Computed values

Within DFT-PBE, Pb3SnS2Se2 (space group Pmmm) (-3% uniaxial strain along [100]) is found to have an atomic volume of 27.8 Å³/atom.
Within PET-OMat-S (machine-learned potential), SrTiO2Se (space group No. 25) (P = 5 GPa) is found to have an atomic volume of 17.0 Å³/atom.